Calculated properties

Compound	Space group	Case	Method	Remark	Result	measured
TiAl3-type Pd3In	I4/mmm	Al substituting for In, 1 in 8	GGA-PBEsol	-	density of states within about 0.4 eV of the Fermi level 0.583 states/eV per atom	-
Y3PTe2	P-3m1	(10-10) surface, 10.7 Å film	HSE	-	calculated band gap 0.0 eV	-
monoclinic SiSSe	P21/c, No. 14	nanosheet, 2-layer	vdW-DF-cx	-	electron affinity 3.3 eV	-
tetragonal Sc4Rh8TlInAl2	I4/mmm, No. 139	-	PET-OMAD-S (machine-learned potential)	-	energy of formation -0.9 eV per atom	-
tetragonal Fe5Pt2Pd2Ni(110) surface	P4mm, No. 99	3.7 Å slab	r²SCAN	-	density of states within about 0.2 eV of the Fermi level 0.769 states/eV per atom; spin polarisation near the Fermi level -63.78 %; largest spin moment on one atom 3.417 μB	-
cubic CaMgAl4	F-43m, No. 216	Cd at the Al position, doped with 3.12% cadmium	r2SCAN+rVV10	-	density of states within about 0.4 eV of the Fermi level 0.464 states/eV per atom	-
Cd7ZnSe5Te3	Pm	Cl substituting for Se (site 2 of 5), 1 in 10	DFT-LDA	-	calculated gap between filled and empty levels 0.000 eV	-
Co2PdNi4	R-3m	(11-20) surface, 6.3 Å film	r2SCAN+rVV10	doubtful: it includes the strain energy of another functional's geometry	surface energy 2.4 J/m²	-
Pt3PdCo2Si6	Pmm2	-	SOGGA	-	energy of formation -0.7 eV per atom	-
tetragonal Ti3Rh2Pd(110) surface	P4/mmm, No. 123	8.2 Å slab	r²SCAN	-	work function 4.2 eV	-
Sr3NbAl2O9	P-3m1	-	GGA-PBEsol	-	bulk modulus 172 GPa	-
VWGeSi3	Amm2	neutral Ge-on-Si antisite (next to 3 Ge, 2 Si, 2 V and 3 W), 36-atom cell	r²SCAN	-	mean outward shift of the defect site's first shell of neighbours 0.021 Å; largest shift of a host atom 0.028 Å	-
rhombohedral RbScTe2	R3m, No. 160	neutral interstitial Rb, 28-site supercell	DFT-LDA	-	calculated widest gap near the Fermi level 0.875 eV; calculated gap between filled and empty levels 0.000 eV	-
CoCu2Al4	-	(100) thin film, thickness t ≈ 12 Å (ordered-cell indices)	SCAN+rVV10	-	work function 4.2 eV	-
cubic Ir3Sn7	Im-3m, No. 229	Pt at the Ir position, 1 out of 12	TM	doubtful: it includes the strain energy of another functional's geometry	substitution energy 0.3 eV	-
rhombohedral Cu2NbVO6	R3, No. 146	-	GW (G₀W₀@HSE06)	-	calculated band gap 1.1 eV	-
hexagonal Be2Hf	P6/mmm, No. 191	-	TM	-	energy of formation -0.2 eV per atom	-
monoclinic CuF3 (copper(III) fluoride)	C2/m, No. 12	nanosheet, 1 layer thick	rVV10	-	electron affinity 8.7 eV	-
rhombohedral Sc2SiTe(10-10) surface	R-3m, No. 166	5.7 Å slab	HSE	-	work function 3.3 eV	-
monoclinic V9W(010) surface	P21/m, No. 11	4.2 Å slab	r2SCAN+SOC	-	density of states within about 0.2 eV of the Fermi level 1.577 states/eV per atom	-
rhombohedral MgTi2C(11-20) surface	R3m, No. 160	9.2 Å slab	HSE	-	work function 3.3 eV	-
stannite Cu2ZnSiTe4	-	As at the Zn position, 1 out of 4	MACE-MPA-0 (machine-learned potential)	-	substitution energy 1.9 eV	-
tetragonal YbNi2B2C (ytterbium nickel borocarbide)	I4/mmm, No. 139	P at the C position, 1 out of 5	HSE	-	density of states within about 0.4 eV of the Fermi level 0.248 states/eV per atom	-
tetragonal La2IrRhB2N2(001) surface	P-4m2, No. 115	7.5 Å slab	r2SCAN+SOC	-	density of states within about 0.2 eV of the Fermi level 0.268 states/eV per atom	-
cubic Se (selenium)	Pm-3m, No. 221	(111) surface plane, 9.7 Å slab	PET-OMat-S (machine-learned potential)	-	surface energy 0.1 J/m²	Se (P3121): mean surface energy = 0.291 J/m² (sessile drop)
orthorhombic TaNb2W2Si10	Fmmm, No. 69	-	vdW-DF-cx	-	density of states within about 0.4 eV of the Fermi level 0.242 states/eV per atom	-
monoclinic Rb2Mn3S4	C2/m, No. 12	neutral interstitial Rb, 36-site supercell	HSE	not the ground state	calculated widest gap near the Fermi level 1.742 eV; net spin moment of the cell 59 μB; largest spin moment on one atom 4.417 μB	-
rhombohedral Sr3Bi2 (tristrontium dibismuthide)	R-3c, No. 167	neutral vacancy on the Bi sublattice, Bi-rich case, periodic cell with 30 atoms	HSE	doubtful: it includes the strain energy of another functional's geometry	defect formation energy 3.4 eV	-
W2Mo2GeSi7	P4mm	neutral W vacancy (next to 4 Ge and 6 Si), 48-atom cell	HSE	-	density of states within about 0.4 eV of the Fermi level 0.112 states/eV per atom	-
monoclinic Mo2AsS2(010) surface	P21/m, No. 11	4.7 Å slab	HSE	doubtful: it includes the strain energy of another functional's geometry	surface energy 1.1 J/m²	-
WMo2VTe8	P-6m2	neutral H interstitial, 36-atom cell, from the pure elements	MACE-MPA-0 (machine-learned potential)	doubtful: it includes the strain energy of another functional's geometry	defect formation energy -0.1 eV	-
tetragonal CdSiSb2(110) surface	I-42d, No. 122	6.7 Å slab	HSE	-	mean distance to the nearest neighbour 2.608 Å; distance between the film's outermost nuclei 5.424 Å; shortest distance between two atoms 2.475 Å	-